First-principles data

BiZr$_3$H$_5$ (space group P4/nmm), NM calculation by r2SCAN+rVV10 => energy of formation -0.58 eV/atom
CdCl$_2$ (space group P$\bar{3}$m1) by G0W0 with the Bethe-Salpeter equation (from r2SCAN) (remark: estimated for the indirect exciton, with the direct one at 5.49 eV) => calculated optical gap by G0W0 and the Bethe-Salpeter equation 5.35 eV; vs experimental value: CdCl2 (phase not stated): band gap 6.7 eV (35 K, approximate, onset of interband transition above exciton peak, reflectance)
Ni$_2$TbB$_6$ (space group Cmmm), H$_\text{i}$ by r2SCAN (remark: 4f moments left out) => binding energy of one added H atom -0.96 eV, volume that one added H atom takes up 2.2 Å³, change of the cell's net moment with one H atom added 0.00 μB
Ag$_3$Te$_2$ (space group P4/nmm), element: Ag by r2SCAN => mean binding energy of Ag in the voids 0.29 eV per atom, swelling on filling with Ag 7.3 %, Ag atoms taken up per formula unit 0.5, energy above rivals once filled with Ag 31 meV per atom